Simulation summary

Crystal & Symmetry & System & Theory & Remark & Result \\
\hline
Al2Cu & I4/mcm, #140 & unsupported (110) film with a thickness of 1.84 nm, made, 17 atomic layers, symmetric Al termination, as-cut d_12 = 1.35 Å to the subsurface Al layer, T = 300 K, I ∥ [1-1-1] & PBEsol on rescaled r2SCAN geometries & not checked against measurements & ballistic conductance per width 19.2 G₀/nm; ballistic conductance per cross-sectional area 0.806 ×10¹⁵ S/m²; ratio to the bulk's ballistic conductance per area 0.820; ratio to the bulk's conductivity (at the same constant relaxation time) 0.648 \\
ScAl3 & Pm-3m, #221 & unsupported (111) film with a thickness of 4.01 nm, made, 17 monolayers, 300 K, transport along [1-21] & RPBE on rescaled r2SCAN geometries & not checked against measurements & ballistic conductance per width (Fermi level shifted by -0.2 eV) 22.0 G₀/nm; ballistic conductance per width (Fermi level shifted by -0.1 eV) 21.2 G₀/nm; ballistic conductance per width (Fermi level shifted by +0.1 eV) 19.3 G₀/nm; ballistic conductance per width (Fermi level shifted by +0.2 eV) 19.4 G₀/nm \\
Os & P63/mmc & free-standing 3.02 nm thick (0001) film, 14 atomic layers, 300 K, current along [11-20] & PBEsol on rescaled r2SCAN geometries & not checked against measurements & ballistic conductance per width 48.5 G₀/nm; ballistic conductance per cross-sectional area 1.25 ×10¹⁵ S/m²; ratio to the bulk's ballistic conductance per area 1.05; ratio to the bulk's conductivity (at the same constant relaxation time) 0.986 \\
TiSi2 & Fddd, #70 & unsupported (001) film with a thickness of 1.7 nm, made, a < b < c setting, 8 atomic layers thick, ordered F adlayer on the top surface at 5.1 atoms/nm², T = 300 K, transport along [1-10] & PBEsol on rescaled r2SCAN geometries & not checked against measurements & ballistic conductance per width 9.10 G₀/nm; ballistic conductance per cross-sectional area 0.415 ×10¹⁵ S/m²; ratio to the bulk's ballistic conductance per area 0.665; ratio to the bulk's conductivity (at the same constant relaxation time) 0.464; ratio to the clean film's ballistic conductance (along the same crystal direction) 0.889 \\
TaAs & I41md, #109 & unsupported (112) film with a thickness of 1.12 nm, made, thickness: 10 atomic layers, surfaces: nonequivalent, top termination: Ta, temperature: 300 K, current direction: [11-1] & RPBE on rescaled r2SCAN geometries & not checked against measurements; functionals differ widely on its moments & ballistic conductance per width (Fermi level shifted by -0.2 eV) 1.38 G₀/nm; ballistic conductance per width (Fermi level shifted by -0.1 eV) 2.11 G₀/nm; ballistic conductance per width (Fermi level shifted by +0.1 eV) 2.61 G₀/nm; ballistic conductance per width (Fermi level shifted by +0.2 eV) 2.87 G₀/nm \\
Ir & Fm-3m, #225 & unsupported (110) film with a thickness of 0.68 nm, made, 5 layers of atoms, upper face decorated with ordered oxygen adatoms (9.5 nm⁻²), J ∥ [1-10], T = 300 K & RPBE on rescaled r2SCAN geometries & not checked against measurements & ballistic conductance per width (Fermi level shifted by -0.2 eV) 10.3 G₀/nm; ballistic conductance per width (Fermi level shifted by -0.1 eV) 9.97 G₀/nm; ballistic conductance per width (Fermi level shifted by +0.1 eV) 11.9 G₀/nm; ballistic conductance per width (Fermi level shifted by +0.2 eV) 14.5 G₀/nm \\
Ag & Fm-3m & free-standing 1.19 nm thick (111) film, 5 atomic layers, 300 K, current along [1-21] & RPBE on rescaled r2SCAN geometries & not checked against measurements & ballistic conductance per width (Fermi level shifted by -0.2 eV) 12.6 G₀/nm; ballistic conductance per width (Fermi level shifted by -0.1 eV) 13.0 G₀/nm; ballistic conductance per width (Fermi level shifted by +0.1 eV) 13.2 G₀/nm; ballistic conductance per width (Fermi level shifted by +0.2 eV) 13.1 G₀/nm \\
NbAs & I41md, #109 & unsupported (001) film with a thickness of 1.18 nm, made, 8-atomic-layer asymmetric slab, ordered Cl adsorption on the Nb-terminated top side at 8.3 × 10¹⁴ atoms/cm², 300 K, conduction along the high-conductance in-plane <100> axis & PBEsol on rescaled r2SCAN geometries & not checked against measurements & ballistic conductance per width (Fermi level shifted by -0.2 eV) 8.55 G₀/nm; ballistic conductance per width (Fermi level shifted by -0.1 eV) 8.54 G₀/nm; ballistic conductance per width (Fermi level shifted by +0.1 eV) 5.86 G₀/nm; ballistic conductance per width (Fermi level shifted by +0.2 eV) 3.68 G₀/nm \\
MoP & P-6m2, #187 & unsupported (0001) film with a thickness of 1.11 nm, made, thickness 7 atomic layers, two Mo-terminated surfaces, plus an ordered top-side O adlayer, areal density 5.5 at./nm², T = 300 K, I ∥ [1-100] & PBEsol + non-self-consistent spin-orbit coupling on rescaled r2SCAN geometries & not checked against measurements & ballistic conductance per width (Fermi level shifted by -0.2 eV) 9.99 G₀/nm; ballistic conductance per width (Fermi level shifted by -0.1 eV) 9.54 G₀/nm; ballistic conductance per width (Fermi level shifted by +0.1 eV) 7.01 G₀/nm; ballistic conductance per width (Fermi level shifted by +0.2 eV) 6.82 G₀/nm \\
NiSi & Pnma, #62 & unsupported (100) film with a thickness of 0.77 nm, made, 12 atomic planes, both sides ending in Si 0.87 Å above the adjacent Ni plane as cut, ordered H overlayer adsorbed on the upper side at 5.4 atoms nm⁻², current in the [010] direction at 300 K & PBEsol on rescaled r2SCAN geometries & not checked against measurements & ballistic conductance per width (Fermi level shifted by -0.2 eV) 6.57 G₀/nm; ballistic conductance per width (Fermi level shifted by -0.1 eV) 6.43 G₀/nm; ballistic conductance per width (Fermi level shifted by +0.1 eV) 5.26 G₀/nm; ballistic conductance per width (Fermi level shifted by +0.2 eV) 3.97 G₀/nm \\
Ta & Im-3m, #229 & unsupported (110) film with a thickness of 0.47 nm, made, 2 monolayers, 300 K, transport along [001] & RPBE on rescaled r2SCAN geometries & not checked against measurements & ballistic conductance per width (Fermi level shifted by -0.2 eV) 13.0 G₀/nm; ballistic conductance per width (Fermi level shifted by -0.1 eV) 13.8 G₀/nm; ballistic conductance per width (Fermi level shifted by +0.1 eV) 12.5 G₀/nm; ballistic conductance per width (Fermi level shifted by +0.2 eV) 11.0 G₀/nm \\
NiAl & Pm-3m & free-standing 3.06 nm thick (111) film, 37 atomic layers, both faces Al-terminated, 300 K, current along [10-1] & RPBE on rescaled r2SCAN geometries & not checked against measurements & ballistic conductance per width (Fermi level shifted by -0.2 eV) 28.1 G₀/nm; ballistic conductance per width (Fermi level shifted by -0.1 eV) 27.8 G₀/nm; ballistic conductance per width (Fermi level shifted by +0.1 eV) 25.7 G₀/nm; ballistic conductance per width (Fermi level shifted by +0.2 eV) 28.2 G₀/nm \\
CoSi2 & Fm-3m, #225 & unsupported (100) film with a thickness of 1.24 nm, made, thickness 9 atomic layers, two Si-terminated surfaces, plus an ordered top-side N adlayer, areal density 7.1 at./nm², T = 300 K, I ∥ [011] & PBEsol on rescaled r2SCAN geometries & not checked against measurements & ballistic conductance per width 8.92 G₀/nm; ballistic conductance per cross-sectional area 0.557 ×10¹⁵ S/m²; ratio to the bulk's ballistic conductance per area 0.693; ratio to the bulk's conductivity (at the same constant relaxation time) 0.590; ratio to the clean film's ballistic conductance (along the same crystal direction) 0.646 \\
Rh & Fm-3m & free-standing 1.75 nm thick (110) film, 13 atomic layers, 300 K, current along [001] & DFT (r2SCAN) & not checked against measurements; magnetic here, unlike the bulk, perhaps spuriously; functionals differ widely on its moments & ballistic conductance per width (Fermi level shifted by -0.2 eV) 31.2 G₀/nm; ballistic conductance per width (Fermi level shifted by -0.1 eV) 28.0 G₀/nm; ballistic conductance per width (Fermi level shifted by +0.1 eV) 26.6 G₀/nm; ballistic conductance per width (Fermi level shifted by +0.2 eV) 27.7 G₀/nm \\
Al & Fm-3m & free-standing 0.69 nm thick (111) film, 3 atomic layers, with 7.3 Cl atoms/nm² adsorbed in an ordered layer on the top face, 300 K, current along [1-21] & PBEsol on rescaled r2SCAN geometries & not checked against measurements; partly reconstructed from the ideal cut; the adsorbed atoms are so close that they probably repel and overlap & ballistic conductance per width 13.4 G₀/nm; ballistic conductance per cross-sectional area 1.49 ×10¹⁵ S/m²; ratio to the bulk's ballistic conductance per area 0.994; ratio to the bulk's conductivity (at the same constant relaxation time) 0.852; ratio to the clean film's ballistic conductance (along the same crystal direction) 1.18 \\
MoSi2 & I4/mmm, #139 & unsupported (101) film with a thickness of 0.59 nm, made, 6 atomic layers thick, terminated on each side by Si 0.99 Å above the next Mo plane before relaxation, current in the [010] direction at 300 K & PBEsol on rescaled r2SCAN geometries & not checked against measurements & ballistic conductance per width 5.13 G₀/nm; ballistic conductance per cross-sectional area 0.672 ×10¹⁵ S/m²; ratio to the bulk's ballistic conductance per area 5.71; ratio to the bulk's conductivity (at the same constant relaxation time) 4.09 \\
Cu & Fm-3m, #225 & unsupported (100) film with a thickness of 3.93 nm, made, 22 monolayers, 300 K, transport along [011] & PBEsol on rescaled r2SCAN geometries & not checked against measurements & ballistic conductance per width (Fermi level shifted by -0.2 eV) 57.2 G₀/nm; ballistic conductance per width (Fermi level shifted by -0.1 eV) 58.5 G₀/nm; ballistic conductance per width (Fermi level shifted by +0.1 eV) 60.1 G₀/nm; ballistic conductance per width (Fermi level shifted by +0.2 eV) 60.7 G₀/nm \\
WSi2 & I4/mmm, #139 & unsupported (110) film with a thickness of 0.68 nm, made, 3 layers of atoms, upper face decorated with ordered chlorine adatoms (5.6 nm⁻²), J ∥ [1-1-1], T = 300 K & DFT (r2SCAN) & not checked against measurements; magnetic here, unlike the bulk, perhaps spuriously & ballistic conductance per width 4.18 G₀/nm; ballistic conductance per cross-sectional area 0.475 ×10¹⁵ S/m²; ratio to the bulk's ballistic conductance per area 3.12; ratio to the bulk's conductivity (at the same constant relaxation time) 1.52; share of the ballistic conductance in the majority spin channel 50 %; ratio to the clean film's ballistic conductance (along the same crystal direction) 0.589 \\
RuAl & Pm-3m & free-standing 1.04 nm thick (100) film, 7 atomic layers, both faces Al-terminated, with 5.6 O atoms/nm² adsorbed in an ordered layer on the top face, 300 K, current along [010] & RPBE on rescaled r2SCAN geometries & not checked against measurements & ballistic conductance per width (Fermi level shifted by -0.2 eV) 10.6 G₀/nm; ballistic conductance per width (Fermi level shifted by -0.1 eV) 9.43 G₀/nm; ballistic conductance per width (Fermi level shifted by +0.1 eV) 8.04 G₀/nm; ballistic conductance per width (Fermi level shifted by +0.2 eV) 7.38 G₀/nm \\
WC & P-6m2, #187 & unsupported (0001) film with a thickness of 0.43 nm, made, 3-atomic-layer slab, W termination on both surfaces, 300 K, current ∥ [11-20] & RPBE on rescaled r2SCAN geometries & not checked against measurements; very sensitive to the Fermi level & ballistic conductance per width (Fermi level shifted by -0.2 eV) 2.98 G₀/nm; ballistic conductance per width (Fermi level shifted by -0.1 eV) 2.87 G₀/nm; ballistic conductance per width (Fermi level shifted by +0.1 eV) 4.46 G₀/nm; ballistic conductance per width (Fermi level shifted by +0.2 eV) 6.09 G₀/nm \\
TaN & P-6m2 & free-standing 0.44 nm thick (11-20) film, 3 atomic layers, 300 K, current along [1-100] & RPBE on rescaled r2SCAN geometries & not checked against measurements & ballistic conductance per width (Fermi level shifted by -0.2 eV) 3.82 G₀/nm; ballistic conductance per width (Fermi level shifted by -0.1 eV) 3.42 G₀/nm; ballistic conductance per width (Fermi level shifted by +0.1 eV) 3.02 G₀/nm; ballistic conductance per width (Fermi level shifted by +0.2 eV) 3.29 G₀/nm \\
Pt & Fm-3m & free-standing 0.9 nm thick (111) film, 4 atomic layers, 300 K, current along [1-21] & PBEsol + non-self-consistent spin-orbit coupling & not checked against measurements & ballistic conductance per width 19.2 G₀/nm; ballistic conductance per cross-sectional area 1.65 ×10¹⁵ S/m²; ratio to the bulk's ballistic conductance per area 0.928; ratio to the bulk's conductivity (at the same constant relaxation time) 0.837 \\
ZrN & Fm-3m & free-standing 0.92 nm thick (100) film, 4 atomic layers, 300 K, current along [001] & PBEsol on rescaled r2SCAN geometries & not checked against measurements & ballistic conductance per width (Fermi level shifted by -0.2 eV) 10.0 G₀/nm; ballistic conductance per width (Fermi level shifted by -0.1 eV) 11.0 G₀/nm; ballistic conductance per width (Fermi level shifted by +0.1 eV) 11.9 G₀/nm; ballistic conductance per width (Fermi level shifted by +0.2 eV) 12.5 G₀/nm \\
AlIr & Pm-3m, #221 & unsupported (110) film with a thickness of 0.64 nm, made, 3 layers of atoms, upper face decorated with ordered oxygen adatoms (7.9 nm⁻²), J ∥ [1-10], T = 300 K & DFT (r2SCAN) & not checked against measurements & ballistic conductance per width (Fermi level shifted by -0.2 eV) 3.83 G₀/nm; ballistic conductance per width (Fermi level shifted by -0.1 eV) 4.08 G₀/nm; ballistic conductance per width (Fermi level shifted by +0.1 eV) 3.74 G₀/nm; ballistic conductance per width (Fermi level shifted by +0.2 eV) 3.58 G₀/nm \\